LAK on r2SCAN geometries gives an In atom (neighbours O at 2.07, 2.09, 2.19, 2.20 and 2.21 Å; nearest metal In at 3.23 Å; 2.36 Å from the defect) at an O vacancy (charge +2; the missing O was bonded to 1 In, 2 Ga and 1 Zn; nearest metals Ga at 2.3 Å, In at 2.4 Å, Ga at 2.5 Å, Ga at 2.8 Å and Zn at 2.9 Å) in glassy InGaZnO4 (remark: such values missed their lab check, which had only other elements; a learned potential made the glass) a quadrupole coupling constant C_Q of ¹¹⁵In of 291 MHz and an asymmetry parameter η of the electric field gradient tensor of 0.21.
HSE06 hybrid DFT predicts that the hydrogen interstitial neighboring a substitutional arsenic impurity at the silicon site (H_i–As_Si) in quartz (silicon(IV) oxide) [P3221] (charge -1, spin 1/2, about C1 symmetry, nucleus: O with 1 Si at 1.60 Å and 1 As at 1.87 Å, 1.87 Å from the atom with the most spin) (remark: this charge is never the stable one) has a principal component of A(¹⁷O) with the smallest absolute value of 3.62 MHz, a ¹⁷O principal hyperfine coupling constant (middle by magnitude) of 4.54 MHz, a ¹⁷O A-tensor eigenvalue of largest magnitude of -13.1 MHz and a core-polarization contribution to the ¹⁷O isotropic hyperfine coupling constant of 3.71 MHz.
GGA-PBEsol predicts that S substituting for Cu at the metastable form of the Σ5 (310)[001] symmetric tilt grain boundary in θ-CuAl2 (one solute atom per 0.91 nm²) (remark: not checked against measurements) has a Rice-Wang change in work of separation per solute atom, solute at its most stable site on either fracture surface (negative if embrittling) of -0.85 eV.
RPBE//rev-vdW-DF2 predicts that the decomposition of chemisorbed or physisorbed AlH2(CH2CHCH2) to surface-bound AlH(CH2CHCH2) and H on Al/Ir-terminated IrAl(110) (remark: this method puts whole depositions too far uphill; a bond is so stretched that an adsorbate may be little more than its pieces) has a surface reaction energy ΔE, each adsorbate in its own cell of 0.16 eV.
rev-vdW-DF2//r2SCAN+rVV10 predicts that the reaction RuO4 → RuO3* + O* at a full inhibitor layer of pivalic acid (bound by tBuCOOH → C5H9O2* + ½ H2; 3.8 per nm²) on clean Ru(0001) (1.57 nm² supercell) (remark: not checked against measurements; from a constrained structure, not a true saddle; its electronic state is in doubt; the inhibitors move aside, over an unknown barrier) has a transition-state energy relative to the separated reactants of -3.99 eV, an activation energy Ea referenced to the adsorbed state of 0.03 eV and a shift of the transition-state energy by the inhibitor, inhibited less uninhibited surface, each at its best site of 0.55 eV.
harmonic transition-state theory on rev-vdW-DF2 predicts that the elementary step CH3CHCH* + * → CH3CCH* + H* on RuAl(100) with Al termination (remark: this method missed its lab check on barriers) has a log₁₀ of the forward rate constant kf (s⁻¹) at 200 °C of 1.9, a log₁₀ of the forward rate constant kf (s⁻¹) at 300 °C of 3.6 and a log₁₀ of the forward rate constant kf (s⁻¹) at 400 °C of 4.8.
HSE06 on r2SCAN geometries predicts that an H on metal at an O vacancy holding one H (charge -1; with two electrons trapped on metals) in amorphous In-Ga-Zn oxide (In:Ga:Zn = 4:1:1) (remark: such values missed their lab check, which had only other elements; a learned potential made the glass; most sites may ionize in a larger cell; some sites aren't minima in HSE06; some sites include a lasting rearrangement of the glass; most sites are probably less stable than at charge +1) has a ²H nuclear quadrupole coupling constant C_Q (mean absolute value, 10 sites) of 0.061 MHz, a min abs(C_Q) for ²H over 10 sites of 0.029 MHz, a highest absolute value of C_Q(²H) across 10 sites of 0.096 MHz and a 1σ variation over 10 sites in the unsigned ²H NMR quadrupolar coupling C_Q of 0.021 MHz.
r2SCAN meta-GGA predicts that Re on Ti's site in alpha-Ti [P63/mmc] (remark: the same calculation in PBEsol missed its lab check) has a minimum principal component of the elastic dipole tensor (positive = expansive) of -9.5 eV, an intermediate eigenvalue of the elastic dipole tensor (positive for lattice expansion) of -3.9 eV and an elastic dipole tensor, max. principal value (> 0 for expansion) of 4.2 eV.
rev-vdW-DF2//r2SCAN+rVV10 gives the etch step (*Si)SiF3 + F(g) → *Si• + SiF4(g) (F• breaking the last Si-Si back bond; once the site has reacted with 2 F2) on Si(100) 2×1 with both atoms of every dimer bearing one F (1.18 nm² surface cell) (remark: r2SCAN+rVV10 missed its lab check on barriers; its electronic state is in doubt; no saddle was found; semilocal DFT tends to lower or remove radicals' barriers) a max_(i<j) (Ej − Ei) along the reaction path, including desorption of 0.34 eV.
ωB97M-V//PBE0-D3(BJ) predicts that the gas-phase reaction MoCl6 + H2O → MoCl5(OH) + HCl (remark: not checked against measurements; the barrier from the reactants' complex may be much higher) has an apparent enthalpy barrier of the single step at 298 K, relative to infinitely separated reactants of 62.7 kJ mol⁻¹, a Gibbs free energy of activation at 298 K and 1 bar (one step, relative to separated reactants) of 102 kJ mol⁻¹, a Gibbs free energy of activation at 500 K and 1 bar (one step, relative to separated reactants) of 129 kJ mol⁻¹ and a Gibbs free energy of activation at 700 K and 1 bar (one step, relative to separated reactants) of 155 kJ mol⁻¹.
RPBE ΔSCF on r2SCAN+rVV10 geometries predicts that an O atom (in CO; bonded to C, and to 2 W of the surface) of reacted W(CO)6 (split into C5O5W (on W) and CO (on W)) on bare W(110) (coverage 0.88 per nm²) (remark: its lab check passed, but had no case like this; other products may be lower) has an O 1s core-level binding energy (CLBE, Fermi-level reference, aligned to one measured peak) of 531.87 eV.
transition-state theory on HSE06-D3(BJ)//r2SCAN+rVV10 gives H2O adsorbed on a full inhibitor layer of acetylacetone (enol) (bound by Hacac + NH2* → C5H7O2* + NH3; 3.4 per nm²) on amorphous Si3N4 with 4.3 NH2 and 4.3 NH per 100 Å² of surface (1.16 nm² surface unit cell, gas-phase pressure of 10 Pa) (remark: r2SCAN+rVV10 missed its lab check on layers' densities and losses; one patch of a glass that a learned potential made; the slab has a lower form) a base-10 logarithm of the equilibrium fractional coverage of the intact adsorbate at 250 °C, without reactions of -8.1.
r2SCAN+rVV10//rev-vdW-DF2 gives the conversion of cyclo[CH(SiCl)CHCHCHCH]* to cyclo[CH(Si)CHCHCHCH]* + Cl* over IrSi(011) (Si-terminated, axes chosen so that b < a < c) (remark: not checked against measurements) a surface reaction energy ΔE, each adsorbate in its own cell of 0.27 eV.
optB88-vdW//rev-vdW-DF2 predicts that PF3 bound to the (001) face of β-Mo2N terminated by both molybdenum and nitrogen (remark: the same calculation in rev-vdW-DF2 missed its lab check; some starts fell apart, so it may be short-lived) has a binding energy to the surface (negative if bound) of -1.49 eV and a reaction energy to form it from the gases HF, PH3 and H2 of -3.03 eV.
ωB97M-V/SMD//B3LYP-D4 predicts that the transition state in the aqueous cleavage of the Nb-O bond of NbO(OH)2-ONbO(OH)2 (a cluster model of Nb2O5) by acid hydrolysis with H3O⁺ (3 further explicit waters, etchant at 1 mol/L, hydrolysis; at this point: Nb-O breaks) has a Wiberg bond index (WBI) for the Nb-O bond to the departing group of 0.04, an IAO partial charge of the central Nb of 1.88 e and a net atomic charge of the leaving O from IAO population analysis of -0.78 e.
r2SCAN meta-GGA gives the hydrogen interstitial neighboring a substitutional aluminum impurity at the gallium site (H_i–Al_Ga) in gallium mononitride (charge +1, Cs symmetry, local vibrational mode: the 4th highest of 6, mostly of atoms other than the defect's H and Al, in a phonon gap) (remark: its lab check passed, but had no case like this) a harmonic wavenumber of 506 cm-1.